| Compound | Symmetry | Case | lab value | Theory | Remark | Result |
|---|---|---|---|---|---|---|
| Ca3TaO4 | P2/c | - | - | HSE06 | - | cell volume per atom 12.5 Å^3/atom |
| GaCuAgSc | F-43m, cubic | - | - | SevenNet-l3i5 (machine-learned potential) | - | lowest optical phonon frequency at Γ (imaginary shown as negative) 117.2 1/cm |
| NiGdAs | P63/mmc, hexagonal | at the lattice parameters of LaNiAs | - | OFR2 | - | magnetization M 2.38 μ_B/atom |
| Cu2O | Pn-3m, cubic | (111) plane strained biaxially by +1.5% | unstrained Cu2O (Pn-3m): band gap 2.17 eV (0 K, direct) | GLLB-SC | - | theoretical smallest direct gap 1.046 eV |
| Ta2ZrCN2 | I4mm, tetragonal | - | - | LDA | - | density of states within about 0.2 eV of the Fermi energy 0.301 states/eV per atom |
| RuIrW2 | P4/mmm, tetragonal | - | - | HSE06 | - | lowest optical phonon frequency at Γ (imaginary shown as negative) 104.7 1/cm |
| ZrAl | Pnma | - | ZrAl (Cmcm): band gap 0 eV (metallic, no gap) | LDA | - | theoretical band gap 0.00 eV |
| ordered Mg0.5Zn0.5S0.75Se0.25 | P3m1, trigonal | - | - | WC | - | ΔHf -1.07 eV per atom |
| GaCuBeS3 | Cm, monoclinic | - | - | HSE06 | without LO-TO splitting | highest Γ-point phonon frequency 587 1/cm |
| LaCa2S3 | P-3m1, trigonal | - | - | HSE06 | - | density of states within about 0.2 eV of the Fermi energy 0.218 states/eV per atom; polycrystalline shear modulus in the Voigt-Reuss-Hill approximation 42.72 GPa; modulus of elasticity (Hill average) 105.8 GPa; elastic stiffness constant C11 119.9 GPa; elastic stiffness constant C12 35.17 GPa; elastic stiffness constant C13 45.64 GPa |
| Si2CSn | Fmm2 | +1.2% biaxial strain in the (001) plane | - | MS1 | - | E_strain 3.266 meV/atom; average in-plane normal stress (+ tensile, − compressive) 2.530 GPa |
| TiAgF6 | P-1 | - | - | r2SCAN | without LO-TO splitting | highest Γ-point phonon frequency 629 1/cm |
| GaCdAsS | R3m, rhombohedral | (0001) plane strained biaxially by +1% | - | rSCAN | - | theoretical band gap 0.92 eV |
| ZnAgRuV | F-43m, cubic | - | - | HSE06 | without LO-TO splitting | highest Γ-point phonon frequency 214 1/cm |
| CdCaF4 | P4/mmm, tetragonal | - | - | LDA (VWN) | doubtful: it includes the strain energy of another functional's geometry | energy relative to the composition-weighted average of CaF2 and CdF2 in their Fm-3m forms 3.554 meV/atom |
| CaSr2SbBr3 | P4/mmm, tetragonal | - | - | r²SCAN+D4 | - | cell volume per atom 35.9 Å^3/atom |
| HfZr2O | Cmmm | - | - | SOGGA | doubtful: it includes the strain energy of another functional's geometry | ΔHf -1.44 eV per atom |
| Zn3YCa2 | P4/mmm, tetragonal | - | - | HSE06 | doubtful: it includes the strain energy of another functional's geometry | ΔHf -0.25 eV per atom |
| MnNb4 | I4/m, tetragonal | - | - | r2SCAN | - | cell volume per atom 16.5 Å^3/atom |
| Au3Na2KC6 | C2/m, monoclinic | - | - | r2SCAN | - | mh* (harmonic average over directions) 0.756 mₑ; maximum phonon frequency at Γ (simulation cell) 2031 1/cm; energy relative to the composition-weighted average of NaAuC2 and KAuC2 in their P4/mmm forms 17.39 meV/atom |
| CaHgI2 | R-3m | +4.5% biaxial strain in the (11-20) plane | - | HSE06 | - | theoretical band gap 4.16 eV |
| SnPdTi6 | Pm-3, cubic | - | - | mBEEF | - | cell volume per atom 16.7 Å^3/atom |
| RbRhSe2 | R3m | - | - | r2SCAN | - | mh* (harmonic average over directions) 1.325 mₑ |
| Cu2SrSi | P63/mmc, hexagonal | - | - | PET-MAD-S 1.6 (machine-learned potential) | - | bulk modulus B 71 GPa |